- Zr$_{3}$Mo$_{2}$Co$_{2}$Si$_{2}$ (R$\bar{3}$m, No. 166): DFT (r2SCAN) ΔE$_{f}$ -0.34 eV/atom
- MnMoBO$_{4}$ (Pnma, No. 62): r2SCAN+U crystal density 5.19 g/cm³, energy relative to competing phases 49 meV/atom
- RuScNi2Ba4O12 (R3m, rhombohedral), (01-12) facet: r2SCAN+U (remark: may be polar) surface energy σ 0.96 J/m²
- MgZnSnSb2Te (P3m1): r2SCAN+rVV10 bulk elastic modulus 43 GPa
- W7Ge3 (P4/nmm): DFT (r2SCAN) atomic volume 15.5 A^3/atom
- Cr$_{3}$Co$_{7}$Ga$_{6}$ (R$\bar{3}$m, No. 166): DFT (r2SCAN) elastic shear modulus 98 GPa, modulus of elasticity in tension 247 GPa
- W$_{7}$Mo (Im$\bar{3}$m, No. 229): DFT (r2SCAN) bulk elastic modulus 313 GPa
- Cs$_{5}$Ni$_{2}$Fe$_{3}$O$_{10}$ (Cc, No. 9): r2SCAN+U elastic shear modulus 16 GPa, modulus of elasticity in tension 45 GPa
- Ag$_{4}$TeO$_{5}$ (P$\bar{1}$, No. 2): hybrid DFT (HSE06) computed lowest direct bandgap 1.02 eV
- CON$_{2}$S$_{2}$ (C2/c, No. 15): r2SCAN+rVV10 ΔE$_{f}$ 0.01 eV/atom
- As2TeSeS (Cc): optB86b-vdW net magnetic moment μ 0.00 μB/atom
- SrTa$_{2}$H$_{7}$ (Fd$\bar{3}$m, No. 227): DFT (r2SCAN) ΔE$_{f}$ -0.35 eV/atom